Relaxed structures from a DFT study of Hf on Mo's site beside an adatom of H in free-standing monolayer 2H-MoTe2

They can include metastable forms and reference structures, such as a clean host or a free molecule. Learned potentials proposed many of the starting structures, and made any amorphous part.

A slab (HHfMo35Te72, charge -1), relaxed in r2SCAN+rVV10:
109
Lattice="21.2375 0 0 -10.6187 18.3922 0 0 0 20" pbc="T T F"
Te -8.739 17.307 7.446
Te 8.74 17.307 7.446
Te 3.557 2.04 7.53
Te 7.087 2.046 7.524
Te 10.619 2.045 7.528
Te 14.151 2.046 7.525
Te 17.682 2.04 7.531
Te -1.786 5.15 7.504
Te 1.787 5.15 7.503
Te 5.306 5.114 7.543
Te 8.85 5.114 7.521
Te 12.389 5.114 7.522
Te 15.932 5.114 7.545
Te -3.543 8.189 7.514
Te 0 8.177 7.539
Te 3.543 8.189 7.513
Te 7.08 8.179 7.519
Te 10.619 8.179 7.524
Te 14.159 8.179 7.52
Te -5.297 11.235 7.517
Te -1.765 11.239 7.513
Te 1.766 11.239 7.512
Te 5.298 11.235 7.515
Te 8.848 11.244 7.515
Te 12.391 11.244 7.516
Te -7.048 14.276 7.506
Te -3.526 14.298 7.514
Te 0 14.3 7.518
Te 3.526 14.298 7.514
Te 7.048 14.277 7.505
Te 10.619 14.326 7.548
Te -5.274 17.364 7.529
Te -1.758 17.365 7.513
Te 1.759 17.366 7.513
Te 5.275 17.365 7.53
Te 0 2.11 7.592
Mo 3.593 -0.002 9.322
Mo 17.646 -0.002 9.323
Mo 5.321 3.055 9.325
Mo 8.851 3.073 9.317
Mo 12.388 3.073 9.318
Mo 15.918 3.055 9.327
Mo 1.877 3.182 9.332
Mo 19.362 3.182 9.333
Mo 0 6.119 9.321
Mo 7.088 6.143 9.318
Mo 10.619 6.133 9.316
Mo 14.15 6.143 9.319
Mo -3.526 6.172 9.325
Mo 3.527 6.172 9.323
Mo -5.305 9.198 9.315
Mo -1.782 9.209 9.316
Mo 1.783 9.209 9.315
Mo 5.306 9.198 9.313
Mo 8.845 9.203 9.312
Mo 12.393 9.203 9.313
Mo -7.06 12.247 9.311
Mo 7.061 12.247 9.31
Mo -3.525 12.258 9.312
Mo 0 12.254 9.311
Mo 3.526 12.258 9.311
Mo 10.619 12.255 9.31
Mo -8.778 15.29 9.313
Mo -5.288 15.304 9.313
Mo -1.764 15.325 9.312
Mo 1.765 15.324 9.312
Mo 5.289 15.304 9.313
Mo 8.779 15.29 9.313
Hf 10.619 18.214 9.307
Mo -3.503 18.39 9.317
Mo 0 18.382 9.315
Mo 3.504 18.39 9.318
Te 0.001 2.116 10.91
Te 3.571 2.03 11.122
Te 7.095 2.042 11.115
Te 10.619 2.042 11.105
Te 14.143 2.042 11.116
Te 17.668 2.03 11.124
Te 5.313 5.12 11.101
Te 8.852 5.115 11.112
Te 12.386 5.115 11.113
Te 15.925 5.12 11.103
Te -1.79 5.171 11.147
Te 1.792 5.171 11.146
Te -3.545 8.201 11.123
Te 0.001 8.186 11.096
Te 3.547 8.201 11.122
Te 7.082 8.184 11.109
Te 10.619 8.183 11.102
Te 14.156 8.184 11.111
Te -5.298 11.238 11.108
Te -1.765 11.244 11.113
Te 1.766 11.244 11.112
Te 5.299 11.238 11.107
Te 8.848 11.246 11.105
Te 12.39 11.246 11.105
Te -7.047 14.273 11.118
Te -3.525 14.297 11.109
Te 0 14.299 11.104
Te 3.526 14.296 11.109
Te 7.048 14.273 11.118
Te 10.619 14.322 11.075
Te -5.27 17.358 11.105
Te -1.756 17.361 11.116
Te 1.757 17.361 11.116
Te 5.27 17.357 11.105
Te -8.739 17.298 11.182
Te 8.74 17.298 11.182
H 0.001 2.489 12.554

A slab (HHfMo35Te72, charge -1), relaxed in HSE06:
109
Lattice="21.0747 0 0 -10.5374 18.2512 0 0 0 20" pbc="T T F"
Te -0.005 2.124 8.122
Te 3.511 8.119 8.148
Te -8.69 17.179 8.137
Te -1.743 17.233 8.15
Te 3.503 2.019 8.178
Te 7.027 2.024 8.157
Te 10.539 2.025 8.16
Te 14.05 2.019 8.173
Te 17.573 2.013 8.211
Te -1.765 5.099 8.155
Te 1.762 5.096 8.152
Te 5.267 5.069 8.156
Te 8.781 5.068 8.155
Te 12.293 5.068 8.161
Te 15.807 5.069 8.164
Te -3.513 8.123 8.152
Te 0 8.123 8.153
Te 7.026 8.114 8.168
Te 10.535 8.116 8.169
Te 14.048 8.115 8.16
Te 5.26 11.148 8.173
Te -5.262 11.151 8.16
Te -1.752 11.157 8.15
Te 1.756 11.158 8.161
Te 8.779 11.161 8.189
Te 12.288 11.164 8.186
Te -6.993 14.172 8.162
Te -3.499 14.191 8.156
Te 0.001 14.194 8.155
Te 3.501 14.194 8.177
Te 7.001 14.178 8.246
Te -5.236 17.23 8.161
Te 1.754 17.234 8.168
Te 5.245 17.225 8.198
Te 8.693 17.174 8.196
Te 10.525 14.23 8.277
Mo 5.275 3.043 9.943
Mo 8.783 3.042 9.942
Mo 12.29 3.04 9.949
Mo -3.516 6.112 9.946
Mo -0.001 6.108 9.943
Mo 3.516 6.109 9.94
Mo 7.027 6.081 9.943
Mo 10.535 6.081 9.945
Mo 14.048 6.089 9.945
Mo -5.265 9.128 9.945
Mo -1.756 9.138 9.94
Mo 1.758 9.131 9.942
Mo 5.254 9.118 9.95
Mo -3.499 12.163 9.944
Mo -0.003 12.169 9.944
Mo -1.746 15.208 9.943
Mo -3.48 18.243 9.944
Mo -0.003 18.246 9.947
Hf 0.023 0.016 9.99
Mo 15.791 3.05 9.959
Mo -1.771 3.116 9.964
Mo 1.781 3.104 9.952
Mo 8.78 9.126 9.962
Mo 12.298 9.121 9.954
Mo 6.998 12.119 9.99
Mo 10.533 12.148 9.993
Mo -7 12.157 9.961
Mo 3.501 12.163 9.961
Mo -8.686 15.171 9.987
Mo -5.24 15.194 9.952
Mo 1.739 15.203 9.956
Mo 5.216 15.198 9.997
Mo -6.957 18.241 9.96
Mo 3.488 18.245 9.972
Mo 6.953 18.241 10.007
Mo 8.71 15.18 10.089
Te 3.513 2.032 11.723
Te 7.028 2.026 11.727
Te 10.532 2.028 11.731
Te 14.037 2.036 11.745
Te 17.558 2.068 11.743
Te -1.763 5.12 11.746
Te 1.766 5.108 11.736
Te 5.266 5.069 11.725
Te 8.779 5.065 11.73
Te 12.292 5.07 11.73
Te 15.804 5.085 11.734
Te -3.509 8.126 11.734
Te -0.002 8.125 11.729
Te 3.502 8.11 11.738
Te 7.017 8.098 11.733
Te 10.54 8.101 11.737
Te 14.057 8.109 11.734
Te -5.246 11.143 11.739
Te 1.74 11.147 11.736
Te -1.752 11.153 11.734
Te -3.489 14.188 11.734
Te -0.013 14.188 11.739
Te -5.22 17.231 11.741
Te -1.747 17.232 11.738
Te 1.731 17.233 11.747
Te 0.011 2.169 11.811
Te 5.228 11.108 11.759
Te 8.778 11.126 11.774
Te 12.318 11.133 11.752
Te 6.871 14.087 11.795
Te -6.954 14.163 11.77
Te 3.454 14.179 11.765
Te 10.64 14.168 11.757
H 8.629 15.334 11.817
Te -8.656 17.193 11.825
Te 5.21 17.237 11.789
Te 8.709 17.362 11.878

A slab (HHfMo35Te72, charge -2, net moment 1 μB), relaxed in r2SCAN+rVV10:
109
Lattice="21.2375 0 0 -10.6187 18.3922 0 0 0 20" pbc="T T F"
Te 7.078 2.039 8.148
Te 10.62 2.044 8.148
Te -0.007 2.13 8.12
Te -1.777 5.143 8.136
Te 1.774 5.138 8.138
Te 5.307 5.109 8.148
Te 8.849 5.112 8.148
Te -3.539 8.181 8.139
Te 0 8.184 8.14
Te 3.537 8.179 8.139
Te 14.157 8.179 8.15
Te -5.298 11.232 8.148
Te -1.764 11.236 8.134
Te 1.764 11.237 8.149
Te -7.018 14.268 8.123
Te -3.515 14.293 8.141
Te -0.003 14.296 8.139
Te -8.765 17.318 8.136
Te -5.273 17.353 8.144
Te -1.757 17.366 8.137
Te 3.525 2.029 8.175
Te 14.162 2.034 8.163
Te 17.718 2.012 8.219
Te 12.39 5.109 8.153
Te 15.933 5.103 8.154
Te 7.082 8.182 8.164
Te 10.617 8.189 8.167
Te 5.295 11.23 8.17
Te 8.847 11.26 8.187
Te 12.382 11.263 8.18
Te 3.51 14.293 8.164
Te 5.276 17.349 8.183
Te 8.766 17.294 8.209
Te 1.765 17.365 8.162
Te 7.034 14.283 8.25
Te 10.604 14.37 8.308
Mo 1.781 3.139 9.946
Mo 5.315 3.068 9.938
Mo 8.851 3.067 9.937
Mo 12.386 3.063 9.945
Mo 7.08 6.129 9.942
Mo 10.617 6.131 9.944
Mo 14.161 6.136 9.941
Mo -3.537 6.156 9.94
Mo -0.003 6.157 9.938
Mo 3.539 6.154 9.936
Mo -5.301 9.194 9.939
Mo -1.769 9.206 9.934
Mo 1.769 9.198 9.938
Mo -3.518 12.25 9.936
Mo -0.008 12.256 9.937
Mo -5.268 15.301 9.943
Mo -1.754 15.323 9.935
Mo -3.51 18.377 9.936
Mo -0.007 18.39 9.941
Hf 0.022 0.025 9.993
Mo 15.913 3.073 9.956
Mo -1.77 3.161 9.96
Mo 5.289 9.184 9.95
Mo 8.846 9.208 9.965
Mo 12.4 9.2 9.953
Mo 7.042 12.204 9.996
Mo 10.617 12.237 9.998
Mo -7.041 12.257 9.955
Mo 3.513 12.251 9.959
Mo -8.666 15.281 9.98
Mo 1.739 15.311 9.95
Mo 5.214 15.317 9.997
Mo 6.989 18.349 10.011
Mo -7 18.365 9.954
Mo 3.518 18.383 9.968
Mo 8.729 15.29 10.123
Te 3.534 2.041 11.716
Te 7.08 2.039 11.725
Te 10.613 2.045 11.732
Te 14.149 2.05 11.748
Te 17.704 2.069 11.733
Te 1.777 5.148 11.741
Te 5.304 5.107 11.728
Te 8.847 5.106 11.733
Te 12.39 5.11 11.731
Te 15.931 5.12 11.735
Te -3.535 8.185 11.734
Te -0.003 8.186 11.731
Te 3.526 8.168 11.742
Te 7.072 8.164 11.739
Te 10.625 8.172 11.74
Te 14.168 8.172 11.737
Te -5.281 11.225 11.737
Te -1.765 11.233 11.736
Te 1.744 11.226 11.74
Te -3.507 14.291 11.732
Te -0.02 14.292 11.741
Te 10.746 14.31 11.744
Te -5.256 17.354 11.743
Te -1.761 17.364 11.736
Te 1.741 17.365 11.743
Te 0.01 2.178 11.809
Te -1.774 5.165 11.755
Te 5.256 11.189 11.766
Te 8.846 11.226 11.786
Te 12.42 11.231 11.757
Te 6.875 14.188 11.81
Te -6.975 14.263 11.794
Te 3.455 14.279 11.773
H 8.678 15.335 11.816
Te -8.728 17.333 11.819
Te 5.238 17.36 11.803
Te 8.787 17.48 11.88

A slab (HHfMo35Te72, charge -2, net moment 1 μB), relaxed in r2SCAN+rVV10:
109
Lattice="21.2375 0 0 -10.6187 18.3922 0 0 0 20" pbc="T T F"
Te 3.607 2.024 7.511
Te 7.108 2.035 7.548
Te 14.126 2.034 7.548
Te 17.623 2.02 7.505
Te -3.539 8.184 7.548
Te 0 8.211 7.541
Te -1.768 11.243 7.547
Te 1.767 11.244 7.546
Te 8.847 11.249 7.548
Te 12.39 11.249 7.548
Te -7.044 14.277 7.53
Te -3.524 14.296 7.542
Te -0.001 14.298 7.55
Te 3.521 14.296 7.542
Te 7.042 14.277 7.53
Te -8.734 17.318 7.471
Te 8.732 17.318 7.471
Te -1.755 17.356 7.539
Te 1.753 17.356 7.539
Te 10.617 2.034 7.557
Te 5.312 5.099 7.579
Te 8.852 5.111 7.551
Te 12.385 5.111 7.55
Te 15.926 5.098 7.579
Te -1.774 5.15 7.562
Te 1.778 5.154 7.556
Te 3.538 8.186 7.55
Te 7.077 8.177 7.552
Te 10.618 8.182 7.558
Te 14.16 8.176 7.553
Te -5.299 11.235 7.55
Te 5.298 11.236 7.55
Te 10.618 14.344 7.592
Te -5.27 17.36 7.57
Te 5.268 17.359 7.57
Te -0.002 2.151 7.661
Mo 3.597 0.022 9.348
Mo 17.638 0.023 9.348
Mo 8.858 3.066 9.346
Mo 12.376 3.067 9.346
Mo 7.094 6.137 9.347
Mo 10.619 6.13 9.344
Mo 14.143 6.136 9.347
Mo -5.304 9.199 9.345
Mo -1.769 9.213 9.347
Mo 1.767 9.217 9.347
Mo 5.306 9.2 9.345
Mo 8.841 9.206 9.343
Mo 12.395 9.207 9.343
Mo -7.063 12.253 9.342
Mo -3.527 12.263 9.343
Mo 0 12.26 9.344
Mo 3.525 12.263 9.343
Mo 7.062 12.254 9.342
Mo 10.618 12.259 9.341
Mo -8.755 15.303 9.341
Mo -5.285 15.29 9.343
Mo -1.765 15.322 9.343
Mo 1.763 15.322 9.343
Mo 5.283 15.289 9.343
Mo 8.753 15.303 9.341
Hf 10.618 18.205 9.327
Mo -3.486 18.386 9.346
Mo -0.001 18.369 9.345
Mo 3.483 18.385 9.346
Mo 5.344 3.021 9.352
Mo 15.892 3.02 9.352
Mo 2.009 3.142 9.358
Mo 19.217 3.13 9.358
Mo -3.543 6.17 9.353
Mo 0.008 6.212 9.351
Mo 3.543 6.169 9.353
Te -0.003 2.163 10.858
Te 7.115 2.032 11.148
Te 10.617 2.032 11.134
Te 14.119 2.031 11.148
Te 5.319 5.102 11.123
Te 8.854 5.111 11.14
Te 12.383 5.111 11.141
Te 15.92 5.101 11.122
Te -1.781 5.167 11.146
Te -3.543 8.194 11.148
Te 3.542 8.196 11.146
Te 7.079 8.18 11.138
Te 10.618 8.184 11.128
Te 14.158 8.18 11.136
Te -5.3 11.238 11.136
Te -1.768 11.247 11.141
Te 1.767 11.249 11.143
Te 5.299 11.239 11.136
Te 8.848 11.251 11.134
Te 12.389 11.251 11.135
Te -3.524 14.296 11.144
Te -0.001 14.299 11.136
Te 3.521 14.296 11.144
Te 10.618 14.342 11.09
Te -5.269 17.355 11.121
Te -1.754 17.354 11.15
Te 5.266 17.354 11.121
Te 3.62 2.014 11.193
Te 17.611 2.01 11.199
Te 1.785 5.171 11.153
Te 0 8.218 11.157
Te -7.045 14.276 11.153
Te 7.043 14.277 11.154
Te -8.742 17.317 11.207
Te 8.74 17.317 11.207
Te 1.752 17.354 11.15
H -0.003 2.425 12.529

A slab (HHfMo35Te72, charge -2, net moment 1 μB), relaxed in r2SCAN+rVV10:
109
Lattice="21.2375 0 0 -10.6187 18.3922 0 0 0 20" pbc="T T F"
Te 7.08 2.044 8.148
Te 10.623 2.046 8.145
Te 14.166 2.044 8.148
Te 0.004 2.13 8.128
Te -1.772 5.137 8.146
Te 1.781 5.137 8.146
Te 5.311 5.108 8.15
Te 8.853 5.111 8.141
Te 12.393 5.111 8.141
Te 15.935 5.107 8.149
Te -3.537 8.185 8.137
Te 0.004 8.187 8.144
Te 3.545 8.185 8.137
Te 7.084 8.177 8.146
Te 10.623 8.178 8.146
Te 14.162 8.177 8.147
Te -5.301 11.237 8.143
Te -1.765 11.244 8.14
Te 1.772 11.244 8.139
Te 5.309 11.237 8.142
Te -3.531 14.304 8.15
Te 0.003 14.306 8.141
Te 3.537 14.303 8.148
Te -8.767 17.32 8.125
Te 8.776 17.321 8.124
Te -1.76 17.37 8.139
Te 1.768 17.37 8.138
Te 3.53 2.038 8.176
Te 17.717 2.037 8.176
Te 8.856 11.247 8.157
Te 12.389 11.247 8.157
Te -7.059 14.287 8.155
Te 7.066 14.286 8.154
Te 10.622 14.327 8.199
Te -5.287 17.368 8.158
Te 5.294 17.366 8.156
Mo 5.317 3.066 9.945
Mo 8.852 3.07 9.934
Mo 12.394 3.069 9.933
Mo 15.929 3.066 9.944
Mo 7.086 6.132 9.934
Mo 10.623 6.131 9.933
Mo 14.16 6.131 9.934
Mo -3.539 6.157 9.937
Mo 0.004 6.155 9.939
Mo 3.548 6.158 9.937
Mo -5.3 9.199 9.935
Mo -1.77 9.206 9.933
Mo 1.778 9.206 9.933
Mo 5.308 9.199 9.934
Mo 8.854 9.197 9.939
Mo 12.392 9.196 9.939
Mo -7.058 12.246 9.946
Mo 7.066 12.245 9.945
Mo -3.53 12.256 9.936
Mo 0.004 12.263 9.932
Mo 3.538 12.256 9.935
Mo -5.291 15.315 9.948
Mo -1.758 15.33 9.935
Mo 1.766 15.33 9.935
Mo 5.297 15.314 9.947
Mo -3.511 18.39 9.941
Mo 0.004 18.389 9.933
Mo 3.519 18.389 9.94
Mo -1.783 3.126 9.953
Mo 1.792 3.125 9.953
Mo 10.622 12.259 9.957
Mo -8.791 15.286 9.974
Mo 8.799 15.286 9.972
Mo -7.027 18.383 9.965
Mo 7.033 18.38 9.963
Hf 10.624 18.374 9.971
Te 7.09 2.047 11.73
Te 10.623 2.046 11.72
Te 14.156 2.046 11.729
Te 3.544 2.056 11.736
Te 17.702 2.053 11.734
Te 5.314 5.117 11.726
Te 8.854 5.111 11.725
Te 12.392 5.111 11.725
Te 15.932 5.116 11.726
Te -1.777 5.156 11.739
Te 1.785 5.156 11.739
Te -3.536 8.188 11.731
Te 0.004 8.194 11.726
Te 3.544 8.188 11.731
Te 7.081 8.174 11.724
Te 10.623 8.172 11.727
Te 14.164 8.174 11.724
Te -5.291 11.228 11.734
Te -1.761 11.243 11.727
Te 1.769 11.243 11.727
Te 5.299 11.229 11.733
Te 8.847 11.233 11.736
Te 12.397 11.232 11.737
Te -3.518 14.297 11.731
Te 0.004 14.303 11.726
Te 3.525 14.297 11.73
Te 10.622 14.305 11.743
Te -5.253 17.364 11.744
Te -1.751 17.369 11.732
Te 1.76 17.368 11.732
Te 5.262 17.363 11.743
Te 0.005 2.18 11.785
Te -7.033 14.26 11.757
Te 7.041 14.262 11.755
Te -8.671 17.277 11.826
Te 8.683 17.279 11.824
H 10.631 17.976 11.876

A slab (HHfMo35Te72, net moment 1 μB), relaxed in r2SCAN+rVV10:
109
Lattice="21.2375 0 0 -10.6187 18.3922 0 0 0 20" pbc="T T F"
Te 0.015 2.142 8.108
Te 3.54 2.046 8.211
Te 7.078 2.044 8.21
Te 10.61 2.048 8.205
Te 14.137 2.055 8.204
Te 17.645 2.081 8.154
Te -1.784 5.1 8.217
Te 1.781 5.13 8.206
Te 5.309 5.116 8.204
Te 8.841 5.115 8.202
Te 12.373 5.119 8.197
Te 15.908 5.126 8.2
Te -3.537 8.174 8.199
Te -0.001 8.174 8.202
Te 3.539 8.184 8.199
Te 7.074 8.179 8.203
Te 10.611 8.184 8.208
Te 14.153 8.181 8.199
Te -5.296 11.23 8.207
Te -1.759 11.235 8.2
Te 1.772 11.239 8.204
Te 5.303 11.237 8.207
Te 8.845 11.246 8.202
Te 12.392 11.245 8.202
Te -7.027 14.269 8.169
Te -3.518 14.3 8.208
Te 0.01 14.303 8.205
Te 3.537 14.31 8.206
Te 7.041 14.276 8.174
Te 10.627 14.326 8.244
Te -8.756 17.322 8.175
Te 8.778 17.307 8.153
Te -5.27 17.362 8.204
Te -1.751 17.368 8.197
Te 1.77 17.373 8.198
Te 5.307 17.387 8.221
Mo 3.608 0.008 10
Mo 10.627 -0.001 9.999
Mo 14.141 0.012 9.999
Hf 0.01 0.058 10.001
Mo 17.695 0.061 10
H 19.342 1.104 9.996
Mo 19.428 3.033 9.999
Mo 1.779 3.096 10
Mo 5.307 3.077 10
Mo 8.846 3.074 9.999
Mo 12.376 3.081 9.997
Mo 15.914 3.08 9.997
Mo -0.001 6.135 9.999
Mo 7.077 6.138 9.999
Mo 10.61 6.136 9.997
Mo 14.139 6.139 9.995
Mo 17.678 6.137 9.996
Mo 3.548 6.154 10
Mo -1.768 9.194 9.998
Mo 1.769 9.197 10
Mo 5.305 9.197 10
Mo 8.837 9.207 9.999
Mo 12.391 9.204 9.997
Mo 15.93 9.185 9.997
Mo -7.067 12.259 9.998
Mo -3.521 12.252 9.999
Mo 0.005 12.258 10
Mo 3.536 12.266 10.001
Mo 7.072 12.266 10.001
Mo 10.618 12.25 10
Mo -8.734 15.265 10
Mo -5.298 15.306 10
Mo -1.751 15.332 10
Mo 1.774 15.336 10
Mo 5.317 15.317 10.001
Mo 8.75 15.28 10.001
Mo -3.506 18.381 10
Te 3.54 2.046 11.789
Te 7.079 2.044 11.789
Te 10.612 2.049 11.791
Te 14.137 2.057 11.792
Te 17.643 2.083 11.843
Te -1.785 5.102 11.779
Te 1.78 5.13 11.794
Te 5.309 5.117 11.796
Te 8.843 5.115 11.795
Te 12.374 5.12 11.796
Te 15.907 5.127 11.792
Te -3.538 8.173 11.796
Te -0.002 8.174 11.796
Te 3.538 8.184 11.8
Te 7.075 8.178 11.796
Te 10.613 8.183 11.787
Te 14.153 8.179 11.793
Te -5.297 11.228 11.789
Te -1.76 11.234 11.797
Te 1.771 11.239 11.796
Te 5.303 11.237 11.794
Te 8.846 11.244 11.797
Te 12.393 11.243 11.795
Te -7.027 14.268 11.83
Te -3.518 14.299 11.791
Te 0.009 14.303 11.795
Te 3.536 14.31 11.795
Te 7.041 14.275 11.828
Te 10.628 14.324 11.757
Te -8.755 17.322 11.826
Te 8.778 17.309 11.849
Te -5.27 17.362 11.796
Te -1.75 17.369 11.802
Te 1.77 17.374 11.802
Te 5.306 17.388 11.78
Te 0.014 2.143 11.892

A slab (HHfMo35Te72, net moment 1 μB), relaxed in HSE06:
109
Lattice="21.0747 0 0 -10.5374 18.2512 0 0 0 20" pbc="T T F"
Te 0.01 2.138 8.115
Te 3.512 2.03 8.22
Te 7.025 2.026 8.219
Te 10.53 2.03 8.216
Te 14.029 2.035 8.214
Te 17.511 2.063 8.166
Te -1.772 5.068 8.222
Te 1.766 5.093 8.213
Te 5.269 5.075 8.214
Te 8.775 5.073 8.212
Te 12.279 5.077 8.209
Te 15.787 5.085 8.212
Te -3.511 8.112 8.208
Te -0.002 8.112 8.213
Te 3.511 8.119 8.209
Te 7.019 8.113 8.213
Te 10.531 8.118 8.219
Te 14.044 8.116 8.21
Te -5.257 11.142 8.218
Te -1.748 11.149 8.211
Te 5.26 11.147 8.218
Te 1.756 11.151 8.214
Te 8.774 11.156 8.212
Te 12.296 11.156 8.211
Te -6.97 14.155 8.172
Te -3.492 14.189 8.217
Te 0.007 14.192 8.216
Te 3.506 14.197 8.217
Te 6.977 14.159 8.177
Te -8.673 17.18 8.175
Te -5.228 17.227 8.214
Te -1.737 17.233 8.207
Te 1.754 17.237 8.207
Te 5.259 17.248 8.226
Te 8.695 17.169 8.16
Te 10.543 14.215 8.26
Mo 3.585 0.008 10.001
Mo 14.031 0.006 10.002
Hf 0.017 0.052 10
Mo 17.543 0.055 10.001
H 19.174 1.1 9.997
Mo 5.267 3.05 10.001
Mo 8.778 3.048 10.001
Mo 19.275 3.026 10
Mo 1.768 3.079 10
Mo 12.282 3.053 10.001
Mo 15.791 3.054 10
Mo -0.004 6.086 10.001
Mo 3.519 6.106 10.002
Mo 7.025 6.088 10.002
Mo 10.53 6.086 10.001
Mo 14.032 6.091 10
Mo 17.545 6.092 10
Mo -1.757 9.124 10.001
Mo 1.756 9.126 10.002
Mo 5.263 9.123 10.003
Mo 8.768 9.134 10.002
Mo 12.298 9.133 10.001
Mo 15.808 9.113 10
Mo 10.535 12.149 10.002
Mo -7.014 12.166 10.001
Mo -3.496 12.158 10.002
Mo 0.004 12.162 10.003
Mo 3.506 12.168 10.003
Mo 7.014 12.17 10.003
Mo -8.653 15.141 10.001
Mo -5.26 15.184 10.002
Mo -1.74 15.212 10.003
Mo 1.757 15.216 10.003
Mo 5.274 15.197 10.003
Mo 8.663 15.152 10.002
Mo -3.477 18.239 10.002
Mo 0.008 18.248 10.002
Te 10.543 14.215 11.743
Te 3.511 2.03 11.781
Te 7.025 2.027 11.785
Te 10.53 2.031 11.787
Te 14.03 2.037 11.787
Te 17.511 2.065 11.833
Te -1.772 5.068 11.778
Te 1.765 5.092 11.789
Te 5.268 5.075 11.789
Te 8.776 5.073 11.791
Te 12.28 5.077 11.791
Te 15.787 5.085 11.787
Te -3.512 8.111 11.792
Te -0.003 8.111 11.79
Te 3.51 8.118 11.796
Te 7.02 8.112 11.792
Te 10.532 8.118 11.783
Te 14.044 8.115 11.79
Te -5.258 11.141 11.784
Te -1.749 11.148 11.793
Te 5.26 11.147 11.789
Te 1.755 11.151 11.792
Te 8.776 11.155 11.793
Te 12.297 11.155 11.791
Te -6.971 14.155 11.83
Te -3.493 14.188 11.787
Te 0.007 14.192 11.79
Te 3.506 14.198 11.79
Te 6.978 14.16 11.829
Te -8.674 17.18 11.826
Te -5.229 17.228 11.789
Te -1.738 17.234 11.798
Te 1.754 17.238 11.797
Te 5.259 17.25 11.778
Te 8.696 17.171 11.841
Te 0.01 2.137 11.885

A slab (HHfMo35Te72, charge +2, net moment 1 μB), relaxed in HSE06:
109
Lattice="21.0747 0 0 -10.5374 18.2512 0 0 0 20" pbc="T T F"
Te 10.536 2.035 8.131
Te 14.04 2.028 8.139
Te 0.008 2.157 8.14
Te -1.766 5.123 8.108
Te 1.769 5.121 8.119
Te 12.292 5.072 8.144
Te 15.802 5.078 8.142
Te -3.523 8.122 8.144
Te 7.028 8.11 8.137
Te 10.536 8.113 8.149
Te 14.042 8.111 8.132
Te 5.263 11.143 8.148
Te -1.759 11.158 8.14
Te 1.749 11.157 8.138
Te -6.998 14.169 8.134
Te -0.005 14.192 8.138
Te 6.989 14.159 8.123
Te -5.222 17.226 8.128
Te 1.743 17.239 8.142
Te 5.217 17.221 8.109
Te 8.682 17.176 8.147
Te 3.506 2.024 8.199
Te 7.028 2.028 8.16
Te 17.563 2.029 8.175
Te 5.269 5.074 8.159
Te 8.78 5.071 8.15
Te -0.002 8.119 8.161
Te 3.518 8.121 8.15
Te -5.273 11.147 8.152
Te 8.777 11.149 8.154
Te 12.294 11.152 8.159
Te -3.519 14.199 8.177
Te 3.504 14.191 8.155
Te 10.539 14.198 8.191
Te -8.65 17.171 8.163
Te -1.747 17.241 8.15
Mo 10.539 0.02 9.933
Mo 8.793 3.035 9.939
Mo 12.286 3.036 9.931
Mo 15.785 3.051 9.933
Mo -1.793 3.177 9.945
Mo -3.504 6.091 9.934
Mo 0.001 6.066 9.943
Mo 3.5 6.091 9.945
Mo 7.023 6.096 9.94
Mo 10.538 6.084 9.934
Mo 14.05 6.096 9.932
Mo -1.769 9.138 9.935
Mo 1.762 9.141 9.937
Mo 5.282 9.118 9.938
Mo 8.771 9.121 9.939
Mo 12.304 9.121 9.939
Mo 15.787 9.116 9.935
Mo -3.512 12.153 9.942
Mo -0.005 12.169 9.935
Mo 3.503 12.156 9.936
Mo 7.013 12.169 9.942
Mo -1.74 15.214 9.941
Mo 1.74 15.211 9.933
Mo 5.276 15.216 9.939
Mo -3.51 18.239 9.949
Mo 3.508 18.243 9.932
Mo 6.899 18.215 9.942
Hf 0.034 0.004 9.962
Mo 5.277 3.048 9.956
Mo 1.794 3.177 9.963
Mo -7.018 12.175 9.951
Mo 10.533 12.154 9.953
Mo -8.7 15.099 9.984
Mo 8.697 15.119 9.956
Mo -5.294 15.23 9.964
Mo -6.869 18.227 9.987
Te 3.516 2.048 11.742
Te 7.045 2.033 11.734
Te 10.544 2.035 11.736
Te 14.037 2.028 11.723
Te 17.551 2.034 11.704
Te 5.274 5.088 11.735
Te 8.786 5.073 11.724
Te 12.294 5.07 11.719
Te 15.799 5.079 11.722
Te -3.523 8.121 11.724
Te -0.004 8.126 11.715
Te 3.517 8.129 11.729
Te 7.028 8.111 11.74
Te 10.537 8.107 11.725
Te 14.045 8.104 11.737
Te -5.262 11.131 11.732
Te 5.257 11.142 11.728
Te 8.767 11.139 11.735
Te 12.295 11.136 11.735
Te -1.753 11.154 11.734
Te 1.748 11.159 11.733
Te -3.498 14.188 11.722
Te 0.003 14.191 11.734
Te 3.499 14.191 11.716
Te 10.518 14.178 11.741
Te -1.727 17.24 11.73
Te 1.745 17.24 11.722
Te -0.007 2.22 11.781
Te -1.777 5.136 11.772
Te 1.77 5.145 11.782
Te -6.968 14.124 11.802
Te 6.972 14.152 11.768
Te -5.164 17.224 11.807
Te 5.203 17.222 11.764
Te 8.637 17.162 11.761
Te -8.488 17.076 11.868
H -9.983 18.132 11.892
